r2SCAN+D3(BJ) run on BaMgB2O5 [C2] finished: conduction-band effective mass = 0.52 m₀
r²SCAN run on K4H2ClBr [P2/m], (001) plane strained biaxially by +1.5% finished: wavenumber of the lowest-lying optical phonon at the Brillouin zone centre (negative if imaginary) = 54.26 cm⁻¹
SCAN+rVV10 run on Zr3FeO [Pm-3m] (remark: not the ground state) finished: cell volume per atom = 16.9 A^3/atom
r²SCAN run on ordered Cd0.5Hg0.5Se0.25S0.5Te0.25 [Pm] finished: average distance from Cd to its 4 nearest neighbors = 2.646 Å